First-principles data

AgC (space group P6_3/mmc) by LAK -> calculated band-gap energy 0.00 eV